compound, symmetry, system, method, remark, result
Ag1 Al6 Cu2 Ni1, P3m1, "(11-20) face, 4.1 Å film", LDA, -, N(E) within ~0.2 eV of E_F 0.353 states/eV per atom
Mo2 Si6 W1, Fmmm, "(001) face, 20.3 Å film", HSE06, -, N(E) within ~0.2 eV of E_F 0.179 states/eV per atom
Au6 Sc1 Zr2, C2/m, "(010) face, 7.7 Å film", r2SCAN, -, N(E) within ~0.2 eV of E_F 0.511 states/eV per atom
C2 Hf1 N2 Ti3, R3m, "(11-20) face, 4.6 Å film", r2SCAN, -, N(E) within ~0.2 eV of E_F 0.352 states/eV per atom
MoPd2, Cmcm, -, PBEsol, -, N(E) within ~0.2 eV of E_F 0.546 states/eV per atom
Hf1 N1 Ti1, P3m1, -, SOGGA, -, N(E) within ~0.2 eV of E_F 0.993 states/eV per atom; average Fermi velocity 2.323 10⁵ m/s
Pt1 V2, I4/mmm, "(001) face, 11.8 Å film", GAM, -, N(E) within ~0.2 eV of E_F 1.465 states/eV per atom
Al1 Mo1, Fd-3m, "(001) face, 9.3 Å film", r2SCAN+SOC, doubtful, N(E) within ~0.2 eV of E_F 0.450 states/eV per atom
Al8 Co3 Cu2, Cmmm, "(110) face, 13.1 Å film", LDA, -, N(E) within ~0.2 eV of E_F 0.441 states/eV per atom
Bi1 Sc5 Te4, Immm, -, LDA, -, N(E) within ~0.2 eV of E_F 0.696 states/eV per atom
Ir3 Se2 Te4, C2/m, "(110) face, 11.6 Å film", LDA, -, N(E) within ~0.2 eV of E_F 0.411 states/eV per atom
Al1 Ca2 F8, C2/m, "(100) face, 4.4 Å film", r2SCAN, "doubtful: the average over energy may be far from the value at the Fermi level itself, and can even change the other way", N(E) within ~0.2 eV of E_F 0.538 states/eV per atom